First-principles data

transition-state theory on r²SCAN+rVV10 gives the reaction [C6H6N]* + Ru(cymene)(chd) → [C6H6N]Ru(cymene)* + chd (Ru(cymene)(chd) = (1,3-cyclohexadiene)(p-cymene)ruthenium) at a full inhibitor layer of aniline (bound by aniline → C6H6N* + ½ H2; 1.9 per nm²), less one molecule per cell, on clean Ru(0001) surface (at a gas pressure of 10 Pa, in a 1.57 nm² simulation cell) (remark: not checked against measurements; crowded by its periodic images; from a constrained structure, not a true saddle; with estimated vibrations) a log10 of the prefactor of the reaction from the adsorbed state in s⁻¹ (250 °C) of 13.1 and a log10 of the rate constant of the reaction from the adsorbed state in s⁻¹ (250 °C) of -6.1. transition-state theory on r²SCAN+rVV10 gives the reaction [C5H14NSi]* + MoCp2H2 → H* + [C5H14NSi]MoH(C5H5)2* (MoCp2H2 = bis(cyclopentadienyl)dihydridomolybdenum) at a full inhibitor layer of (dimethylamino)trimethylsilane (bound by SiMe3(NMe2) → SiC5H14N* + ½ H2; 2.0 per nm²) on clean W(110) surface (at a gas pressure of 10 Pa, in a 1.48 nm² simulation cell) (remark: not checked against measurements; a structure isn't fully relaxed; from a constrained structure, not a true saddle; with estimated vibrations) a log10 of the prefactor of the reaction from the adsorbed state in s⁻¹ (250 °C) of 12.0 and a log10 of the rate constant of the reaction from the adsorbed state in s⁻¹ (250 °C) of -27.7. transition-state theory on r²SCAN+rVV10 gives the reaction O-H* + Ru(tmm)(CO)3 → O-Ru(CO)3(tmm·H)* (Ru(tmm)(CO)3 = tricarbonyl(trimethylenemethane)ruthenium) at a full inhibitor layer of aniline (bound by aniline + OH* → C6H6N* + H2O; 4.2 per nm²) on a-HfO₂ with a surface OH coverage of 6.7 per nm² (at a gas pressure of 10 Pa, in a 1.19 nm² simulation cell) (remark: not checked against measurements; from a constrained structure, not a true saddle; one patch of a glass that a learned potential made; with estimated vibrations) a log10 of the prefactor of the reaction from the adsorbed state in s⁻¹ (250 °C) of 11.9 and a log10 of the rate constant of the reaction from the adsorbed state in s⁻¹ (250 °C) of -31.7. transition-state theory on r²SCAN+rVV10 predicts that the reaction O-[C3H9Si]* + SiH(NMe2)3 → O-SiH(NMe2)2* + [C3H9Si]NMe2 (SiH(NMe2)3 = tris(dimethylamino)silane) at a full inhibitor layer of (dimethylamino)trimethylsilane (bound by SiMe3(NMe2) + H* → SiC3H9* + C2H7N; 2.8 per nm²) on a-SiO₂ with a surface OH coverage of 4.1 per nm² (at a gas pressure of 10 Pa, in a 1.45 nm² simulation cell) (remark: not checked against measurements; one patch of a glass that a learned potential made; the slab has a lower form; with estimated vibrations) has a log10 of the prefactor of the reaction from the adsorbed state in s⁻¹ (250 °C) of 10.9 and a log10 of the rate constant of the reaction from the adsorbed state in s⁻¹ (250 °C) of -15.9. transition-state theory on r²SCAN+rVV10 gives the reaction [C4H9S]* + Ru(EtCp)2 → EtCp* + [C4H9S]Ru(EtCp) (Ru(EtCp)2 = bis(ethylcyclopentadienyl)ruthenium) at a full inhibitor layer of butanethiol (bound by BuSH → C4H9S* + ½ H2; 6.1 per nm²) on bare Cu(111) (1.48 nm² cell, gas at 10 Pa) (remark: not checked against measurements; a surface atom is drawn up, over an unknown barrier; an inhibitor lifts off the surface, over an unknown barrier; from a constrained structure, not a true saddle; includes a rearrangement of the surface; the top may be a constrained point on the way into the layer; with estimated vibrations) a log10 of the prefactor of the reaction from the adsorbed state in s⁻¹ (250 °C) of 13.9 and a log10 of the rate constant of the reaction from the adsorbed state in s⁻¹ (250 °C) of -28.8. transition-state theory on r²SCAN+rVV10 predicts that the reaction SiMe(NMe2)3 → C7H20N3Si* + H* (by C-H scission, with the H going to the surface's N; SiMe(NMe2)3 = tris(dimethylamino)(methyl)silane) on bare TiN(100) (1.16 nm² cell, gas at 10 Pa) (remark: this method missed its lab check on sticking probabilities; with estimated vibrations) has a log10 of the prefactor of the reaction from the adsorbed state in s⁻¹ (250 °C) of 11.9 and a log10 of the rate constant of the reaction from the adsorbed state in s⁻¹ (250 °C) of 1.9. transition-state theory on r²SCAN+rVV10 predicts that the reaction MoO2Cl2 → MoO2Cl* + Cl* at a full inhibitor layer of trichloro(propyl)silane (bound by Si(nPr)Cl3 → SiC3H7* + 3 Cl*; 2.0 per nm²) on bare Mo(110) (1.54 nm² cell, gas at 10 Pa) (remark: not checked against measurements; from a constrained structure, not a true saddle; the inhibitors move aside, over an unknown barrier; the top may be a constrained point on the way into the layer; with estimated vibrations) has a log10 of the prefactor of the reaction from the adsorbed state in s⁻¹ (400 °C) of 12.2 and a log10 of the rate constant of the reaction from the adsorbed state in s⁻¹ (400 °C) of 11.0. transition-state theory on r²SCAN+rVV10 gives the reaction MoO2(acac)* + H2 → MoHO(OH)(acac)* on β-Si3N4(0001) with 6.0 OH and 6.0 NH per nm², carrying the product of O-H* + MoO2(acac)2 → O-MoO2(acac)* + Hacac (at a gas pressure of 10 Pa, in a 1.50 nm² simulation cell) (remark: not checked against measurements; the slab has a lower form; with estimated vibrations) a log10 of the prefactor of the reaction from the adsorbed state in s⁻¹ (250 °C) of 9.6 and a log10 of the rate constant of the reaction from the adsorbed state in s⁻¹ (250 °C) of -4.8. transition-state theory on r²SCAN+rVV10 predicts that the reaction O-[C3H9Si]* + MoCp2H2 → O-MoH(C5H5)2* + [C3H9Si]H (MoCp2H2 = bis(cyclopentadienyl)dihydridomolybdenum) at a full inhibitor layer of (dimethylamino)trimethylsilane (bound by SiMe3(NMe2) + H* → SiC3H9* + C2H7N; 2.7 per nm²), less one molecule per cell, on a-Al₂O₃ with a surface OH coverage of 7.2 per nm² (at a gas pressure of 10 Pa, in a 1.11 nm² simulation cell) (remark: not checked against measurements; from a constrained structure, not a true saddle; one patch of a glass that a learned potential made; the slab has a lower form; with estimated vibrations) has a log10 of the prefactor of the reaction from the adsorbed state in s⁻¹ (250 °C) of 12.3 and a log10 of the rate constant of the reaction from the adsorbed state in s⁻¹ (250 °C) of -20.5. transition-state theory on r²SCAN+rVV10 predicts that the reaction O-H* + HfCl4 → O-HfCl3* + HCl at a full inhibitor layer of butylphosphonic acid (bound by BuPO3H2 + OH* → PC4H10O3* + H2O; 3.4 per nm²), less one molecule per cell, on a-TiO₂ with a surface OH coverage of 4.1 per nm² (at a gas pressure of 10 Pa, in a 1.46 nm² simulation cell) (remark: not checked against measurements; from a constrained structure, not a true saddle; one patch of a glass that a learned potential made; the products lie above the transition state; the reference layer relaxed to a lower form; with estimated vibrations) has a log10 of the prefactor of the reaction from the adsorbed state in s⁻¹ (250 °C) of 12.5 and a log10 of the rate constant of the reaction from the adsorbed state in s⁻¹ (250 °C) of -5.5.